Simulation summary

CrO (space group Cccm), (111) surface, ending in O over 2 Cr, from the bulk band edges
functional: HSE06 hybrid DFT
CBM depth below vacuum: 2.59 eV

Rb2MnTe2 (space group Ibam), (1 3 0) surface, terminated by Rb over a half layer of Te and RbTe, from the bulk band edges
functional: HSE06 hybrid DFT
CBM depth below vacuum: 0.64 eV

Cu2CdSiS4 (space group Pmn21), (1 2 0) surface, terminated by CuS over CdS and S, from the bulk band edges
functional: r2SCAN meta-GGA
CBM depth below vacuum: 3.57 eV

Sr6ZrO8 (space group Fm-3m), (100) surface, ending in O over Sr4O2, from the bulk band edges
functional: r2SCAN meta-GGA
CBM depth below vacuum: -0.10 eV

calcium carbonate (space group P-1), (1 0 -1) surface, terminated by 2 O over C, from the bulk band edges
functional: HSE06 hybrid DFT
CBM depth below vacuum: 0.79 eV

dirubidium pentasulfide (space group P212121), (0 1 1) surface, terminated by a half layer of S over Rb2S2, from the bulk band edges
functional: r2SCAN+rVV10
CBM depth below vacuum: 2.54 eV

orthorhombic lanthanum lutetium oxide, (0 0 1) surface, terminated by 2 O over O, from the bulk band edges
functional: r2SCAN meta-GGA
CBM depth below vacuum: 0.42 eV

Ca2FeN2 (space group C2/m), (2 0 -1) surface, terminated by Ca over CaN2, from the bulk band edges
functional: HSE06 hybrid DFT
CBM depth below vacuum: 1.24 eV